First-principles data

θ-Al2O3, (100) surface, 17.4 Å thick film / GGA-PBE / electron affinity χ 2.6 eV [measured: Al2O3 (phase not stated): electron affinity 1.92 eV]
3C-AlN, (110) surface, 9.3 Å thick film / GGA-PBEsol / electron affinity χ 3.0 eV [measured: AlN (wurtzite, P63mc): electron affinity 1.9 eV (298 K)]
magnesium zinc oxide MgZnO2 (P3m1), (11-20) surface, 6.5 Å thick film / GGA-PBEsol / electron affinity χ 3.5 eV
barium sulfide BaS, film with its surfaces parallel to the (110) planes, around 11 Å in thickness / GGA-PBEsol / electron affinity χ 2.2 eV
B1 H4 Rb1, film with its surfaces parallel to the (001) planes, slab thickness of about 10 Å, indexed in the ordered cell, H atoms nearest the surface replaced with Cl / HSE06 / electron affinity χ 2.2 eV
SnGeSeTe (Pm), sheet, 2 layers / LDA (remark: doubtful) / electron affinity χ 3.7 eV
CuPt-ordered AlGaAs2, (11-20) surface, 6.1 Å thick film / HSE06@PBE / electron affinity χ 4.6 eV
lithium magnesium arsenide LiMgAs (F-43m), (110) surface, 6.6 Å thick film / r²SCAN / electron affinity χ 3.1 eV
tin selenide SnSe2, two-dimensional (2D) nanosheet / GGA-PBE / electron affinity χ 5.3 eV
Ge1 Hf1 O4 (P6_3mc), (10-10) surface, 5.2 Å thick film / revPBE / electron affinity χ 4.2 eV
zinc blende TiC (F-43m), (110) surface, 5.0 Å thick film / LAK / electron affinity χ 3.5 eV
β-LiAsSe2, (010) surface, 8.1 Å thick film / GGA-PBEsol / electron affinity χ 4.6 eV
scandium indium nitride ScInN2 (R-3m), (11-20) surface, 6.6 Å thick film / HSEsol / electron affinity χ 3.8 eV
indium gallium selenide InGaSe2 (R3m), two-dimensional (2D) nanosheet, 4-layer slab / PBE+D3(BJ) (remark: doubtful) / electron affinity χ 5.0 eV
AlB3N4 (P3m1), (11-20) surface, 4.1 Å film / GGA-PBE / electron affinity χ 3.5 eV
zinc blende GaN (F-43m), (110) surface, 4.8 Å thick film / PBE0@PBE / electron affinity χ 3.7 eV [measured: GaN (P63mc): electron affinity 4.1 eV]
Pb2 S1 Se1 (R-3m), (11-20) surface, 4.3 Å thick film / r²SCAN / electron affinity χ 3.0 eV
barium lanthanum niobium oxide Ba2LaNbO6 (C2/m), (010) surface, 6.1 Å thick film / GGA-PBE / electron affinity χ 2.3 eV
In2GaAsSb2 (Imm2), (010) surface, 19.9 Å film / r²SCAN / electron affinity χ 4.5 eV
anatase-type ZrO2 (I4_1/amd), (110) surface, 8.5 Å thick film / GGA-PBEsol / electron affinity χ 2.7 eV [measured: ZrO2 (phase not stated): electron affinity 2.4 eV]
rhombohedral BiI3 (R-3), two-dimensional (2D) nanosheet, 3-layer slab / PBEsol+D3(BJ) / electron affinity χ 4.0 eV
ilmenite LiNbO3, (0001) surface, 14.2 Å thick film / GGA-PBE / electron affinity χ 2.9 eV [measured: LiNbO3 (R3c): electron affinity 1.5 eV]
Al1 Ga3 S1 Se1 Te2, two-dimensional (2D) nanosheet / revPBE+D3 (remark: doubtful) / electron affinity χ 3.6 eV
GeSiO4 (P21/c), (001) surface, 4.7 Å film / HSE06@PBE / electron affinity χ 3.3 eV